Q: What does DFT-r2SCAN give for tetragonal ZrTi4Be5 (P4/mmm)?
A: The shear modulus is 80 GPa and the Young's modulus is 198 GPa.

Task: estimate the r²SCAN+rVV10 result for TlAuSe (P63/mmc).
Answer: shear modulus 15 GPa and Young's modulus 41 GPa